Measurements on Lu (hcp, P63/mmc) find a work function of 3.3 eV. Calculations on a lutetium(11-20) slab [P63/mmc] (thickness t = 10.5 Å) with DFT-PBE yield a work function Φ of 3.09 eV. Calculations on a SnCuNi2(001) slab [Cmcm] (thickness t = 8.6 Å) with DFT-PBE yield a work function Φ of 4.65 eV. Calculations on a MoWAl(100) slab [I4mm] (thickness t = 4.8 Å) with optB88-vdW yield a work function Φ of 3.76 eV. Calculations on an orthorhombic palladium monosilicide(001) slab (thickness t = 9.2 Å) with DFT-PBE yield a work function Φ of 4.63 eV. With DFT-PBEsol, we obtain for a B19 PtTi(100) slab (thickness t = 11.4 Å) a work function Φ of 4.13 eV. In the lab, Ti (P63/mmc) shows a work function of 4.17 eV (photoelectric). With DFT-PBE, we obtain for the (10-10) surface of Ti [P6/mmm] (5.1 Å film) a work function Φ of 3.64 eV. With DFT-r2SCAN, we obtain for a B2 ScMg(110) slab [Pm-3m] (thickness t = 12.6 Å) a work function Φ of 3.87 eV. With RPBE, we obtain for a SnCuAs2(110) slab [I-42d] (thickness t = 6.2 Å) a work function Φ of 4.64 eV. Calculations on the (001) surface of CoCu [Pmmn] (5.0 Å film) with DFT-PBE yield a work function Φ of 3.84 eV. With DFT-PBEsol, we obtain for a (001) surface slab of Pt4Ru (parent-cubic {110} orientation, thickness of about 14 Å, with replacement of the outermost platinum by gold) a work function Φ of 4.85 eV. Calculations on the (110) surface of TiWRh2 [P4/mmm] (5.9 Å film) with DFT-PBEsol yield a work function Φ of 4.46 eV. Calculations on the (101) surface of RuNi [P4/mmm] (8.5 Å film) with BLYP yield a work function Φ of 4.52 eV.